When Sc2Hf3Zr3N8 (Fmmm, orthorhombic) is calculated with rev-vdW-DF2 (remark: doubtful: it includes the strain energy of another functional's geometry), the mixing energy relative to ScZr3N4 and ScHf3N4 in the Pm-3m structure is -1.113 meV per atom.